At the RPBE level, Ni-site Ru at the [1-10] symmetric tilt Σ3 (111) grain boundary in CsCl-type NiAl (one solute per 0.57 nm² of boundary area) (remark: not checked against measurements) shows a solute segregation energy to the energetically preferred site from a substitutional site in bulk NiAl (negative if bound) of -0.13 eV.
At the rev-vdW-DF2 level, the bare Ru(0001) surface with adsorbed ethanethiol (coverage 0.99 per nm², reacted: split into C2H5S (on Ru) and H (on Ru), 1 S-H bond opened) (remark: the same calculation in r2SCAN+rVV10 missed its lab check; other products may be lower) shows an adsorption energy of the reacted state relative to the gas-phase molecule (negative if exothermic) of -3.06 eV.
According to rev-vdW-DF2//r2SCAN+rVV10, the etch step *Sr + *OH + HCl(g) → *Sr-Cl + H2O(g) (HCl turning OH into H2O, with its Cl going to Sr; once the site has reacted with 1 HCl) on pristine tetragonal SrTiO3(001) with SrO termination (cell area 1.21 nm²) (remark: not checked against measurements) has an adsorption energy of the reactant in the initial state, negative when bound of -0.67 eV, a net reaction energy including product desorption, relative to the separated reactants of -0.90 eV, a reaction energy before product desorption, relative to the separated reactants of -1.88 eV and a desorption energy of the product molecule of 0.98 eV.
At the PBEsol on HSE06 geometries level, interstitial nickel (Ni_i) in 4H-SiC in P6_3mc (4H polytype, charge +1, spin 1/2, about Cs symmetry, nucleus: Si with 4 C at 1.85 to 1.89 Å, 3.79 Å from the atom with the most spin, mean of 2 alike) shows a ∫(ρ↑ − ρ↓) dV over the atom's Voronoi cell of 0.010 electrons.
According to LDA on r2SCAN+rVV10 geometries, a free-standing (100) film of 6 cation layers cut from polar orthorhombic (Pca21) ZrO2 (polar axis c, 1×2 cell, bare, doped with 1 Ge for Zr per 51 Å² cell, dopants in the outermost cation layer) (remark: not checked against measurements) has an E_sol (from rutile GeO2, releasing m-ZrO2) of -0.252 eV per Ge and a doping-induced change in the vacuum level difference (dopant-side surface minus opposite surface) of -0.03 eV.
According to ωB97M-V/C-PCM//B3LYP-D4, the aqueous cleavage of the Si-N bond of Si(OH)3-NH2 (a cluster model of silicon nitride) by water (helped by acetic acid) (3 additional explicit H₂O, etchant at 1 mol L⁻¹, associative reaction path) (remark: this method missed its lab check) has a complexation free energy at 25 °C (reactant complex minus separated reactants) of 8.0 kJ mol⁻¹, a Gibbs free energy difference ΔG at 25 °C of transition state 1 (Si-O formation accompanied by H transfer) with respect to the sum of the isolated reactants of 24.8 kJ mol⁻¹, a G_rel of the intermediate (adduct, 25 °C, separated reactants as reference) of -9.3 kJ mol⁻¹, a Gibbs energy at 25 °C of the second transition state, where the silicon–nitrogen bond breaks, referenced to infinitely separated reactants of 0.4 kJ mol⁻¹ and a relative free energy of the product complex (PC) at 25 °C, with the sum of the isolated reactants set to zero of -53.6 kJ mol⁻¹.
According to ωB97M-V/SMD//B3LYP-D4, the aqueous oxidation of the Si-H bond of Si(SiH3)3-H (a cluster model of silicon) by peracetic acid (3 further explicit waters, etchant at 1 mol/L, one-step oxidation) (remark: this method missed its lab check; B3LYP-D4 and ωB97M-V disagree, so the saddle may be misplaced; probably too high, as this functional overestimates saddles with a long O-O bond) has a maximum Gibbs energy rise from the reactants or any minimum to a later transition state at 25 °C of 144.4 kJ mol⁻¹, a log10 of the pseudo-first-order Eyring rate constant per bond in s⁻¹ at 25 °C and 1 mol/L etchant of -12.5 and a log_10 of the per-bond second-order Eyring rate constant (M⁻¹ s⁻¹) at 25 °C in the dilute limit of -12.5.
According to GGA-PBEsol, substitutional zirconium (Zr_Cu) in fcc Cu (remark: this method missed its lab check) has a relaxation volume ΔV_rel of 11.2 Å^3, a slope of the defect formation energy versus biaxial strain in the (111) plane (tensile positive) of -150 meV/% and a dE_f/dε (uniaxial stress ∥ [100], tensile ε > 0) of -20 meV/%.
At the r2SCAN+rVV10 level, 5L-MoS2 in the AbA/CaC/AcA/CbC/BcB stacking configuration (stacking listed bottom to top, anions in uppercase) (remark: not checked against measurements) shows an interlayer binding energy Eb per interface of 22.24 meV Å⁻², an out-of-plane potential difference (top minus bottom, in vacuum) of -1.0 mV and an out-of-plane 2D polarization (positive upward) of -0.009 pC/m.
At the r2SCAN+rVV10 level, a Mo atom (in C6H6Mo; bonded to 6 C, and to O and 3 Mo of the surface) of reacted Mo(C6H6)2 (split into C6H6Mo (on Mo and O) and C6H6 (with no bond to the surface)) on half-monolayer (2×1) phase of O in triply coordinated sites on Mo(110) (adsorbed at an areal density of 0.89/nm²) (remark: other products may be lower) shows a Mo-C bond length (min) of 2.29 Å, a max. Mo-C bond distance of 2.36 Å, an adsorbate–surface Mo–O bond length of 2.10 Å, a shortest bond length Mo-Mo (to the surface) of 2.53 Å, a longest bond length Mo-Mo (to the surface) of 2.98 Å and a z coordinate relative to the highest non-hydrogen atom of the slab without adsorbate of 0.9 Å.
According to r²SCAN, an O atom (bonded to 2 In, 1 Ga and 1 Zn; 3.57 Å from the defect) at interstitial H (charge -1; as a hydroxyl; nearest metals Ga at 2.6 Å, Ga at 2.6 Å, Zn at 3.1 Å, Zn at 3.1 Å and Zn at 3.2 Å) in a-InGaZnO4 cooled at a rate of 3 × 10¹² K/s (remark: such values missed their lab check; a learned potential made the glass; metals trap two of the electrons, and in HSE06 such forms are almost never as stable as charge +1; includes a lasting rearrangement of the glass) has a ¹⁷O C_Q of 2.38 MHz and an electric-field-gradient (EFG) asymmetry η of 0.42.
At the HSE level, wurtzite ZnO with Sr on 8.33% of the cation sites (stress-free, one quasi-random Zn44Sr4O48 cell) (remark: not checked against measurements) shows a lattice parameter a of 3.310 Å and a c-axis lattice constant of 5.270 Å.
According to rev-vdW-DF2, the S_Ru defect 4.2 Å beneath the CsCl-type RuSi(110) surface with mixed Ru/Si termination has a h_S above the clean-surface top atomic plane of -3.67 Å, an off-site relaxation distance of sulfur of 0.68 Å, a S–Si nearest-neighbour distance of 2.25 Å, a S–Ru nearest-neighbour distance of 2.47 Å, a S Bader charge of -0.86 e and a maximum host-atom displacement Δr_max of 0.35 Å.
At the r2SCAN+rVV10 level, the band of the rock of NH2 bonded to Si (2 modes per cell) at the reacting site before the step N-H* + SiMe2(NMe2)2 → N-SiMe2(NMe2)* + HNMe2 on β-Si3N4(0001) with 6.0 NH2 and 6.0 NH per nm² (1.5 nm² cell) (remark: such values missed their lab check in r2SCAN+rVV10; less sure, as it couples to atoms that were held) shows an intensity-weighted band center in the harmonic approximation of 879 cm⁻¹ and a harmonic wavenumber ν̃ of the deuterated analogue (D instead of H) of 705 cm⁻¹.
According to r2SCAN-D4/SMD//B3LYP-D4, the aqueous oxidation of the Si-Si bond of Si(AsH2)(SiH3)(OH)-SiH3 (a cluster model of silicon with arsenic) by HO2⁻ (microsolvated by 3 additional H2O, c(etchant) = 1 mol/L, oxidation in multiple steps) (remark: this method missed its lab check; the change with temperature is unreliable) has a log10 of the pseudo-first-order Eyring rate constant per bond in s⁻¹ at 80 °C and 1 mol/L etchant of 7.3.
At the r2SCAN+rVV10//rev-vdW-DF2 level, the reaction COH* → CO* + H* on Al-terminated Al3Ta(110) (remark: the same calculation in rev-vdW-DF2 missed its lab check) shows an activation barrier relative to the adsorbed reactant of 0.86 eV.
At the optB88-vdW//rev-vdW-DF2 level, the reaction acac* → CH3C(CH)O* + CH3CO* on Al/Rh-terminated RhAl(110) (acac: acetylacetonate) (remark: not checked against measurements) shows a reaction energy at infinite separation of the adsorbed species of 0.06 eV.
According to HSE06 on r2SCAN+rVV10 geometries, zinc and silicon co-doped zinc blende GaN, 8.33 at.% Zn and 8.33 at.% Si on the cation sublattice (relaxed lattice parameters and positions (zero stress), one Ga40Zn4Si4N48 SQS, no configurational averaging) (remark: this method missed its lab check) has a computed bandgap (counting any defect levels) of 2.68 eV.
At the r2SCAN-D4//ωB97X-D3(BJ) level, the gas-phase dissociative electron attachment e⁻ + TaF4(NCO) → TaF3(NCO) + F⁻ (remark: not checked against measurements) shows an Eth (thermochemical, 0 K) of 2.75 eV.
At the r2SCAN on HSE06 geometries level, an aluminum–oxygen divacancy (V_Al–V_O) in theta-Al2O3 (charge +1, spin 1, on the Al site with 4 O at a mean 1.77 Å and the O site with 3 Al at a mean 1.83 Å, about C1 symmetry) shows a sum of Al atomic spin populations of -0.03 electrons and a sum of O atomic spin populations of 2.03 electrons.
According to RPBE ΔSCF on r2SCAN+rVV10 geometries, a surface Ru atom (bonded to 6 Al and 4 Ru, and to O of the adsorbate; 0.1 Å above the adsorbate-free surface's top heavy atom) beside intact adsorbed iPrOH on bare RuAl(110) (coverage 1.00 per nm²) (remark: its lab check passed, but had no case like this; its calibration, in a metal, may not carry over) has a Ru 3d5/2 core-electron binding energy (CEBE) from EF on a scale anchored to one measured line of 278.81 eV.
At the ωB97M-V/SMD//B3LYP-D4 with no outer waters level, the aqueous conversion of [Co(C2H6O7P2)(H2O)4]⁺ (octahedral, singlet, ligand bound by 2 phosphoryl O, protonated at alcohol O and phosphoryl O ×2) to [Co(C2H6O7P2)(H2O)3]⁺ (octahedral, quintet, ligand bound by 1 alcohol O and 2 phosphoryl O, protonated at phosphoryl O ×3) (balanced by liquid water; ligand, in any protonation state: 1-hydroxyethane-1,1-diphosphonate) (remark: not checked against measurements) shows a standard Gibbs energy change (ΔG°, 25 °C) of 6.1 kJ mol⁻¹.
At the ωB97M-V//ωB97X-D3(BJ) level, dissociative attachment (e + HfBr → Hf + Br⁻, gas phase) (remark: not checked against measurements; an atom's spin-orbit lowering may be too small) shows an Eth (thermochemical, 0 K) of 1.03 eV.
According to RPBE//rev-vdW-DF2, loss of one Br atom from adsorbed SiBrCl to the surface, forming SiCl* and Br*, on Si-terminated TaSi2(10-12) (remark: not checked against measurements) has a reaction energy at infinite separation of the adsorbed species of -0.63 eV.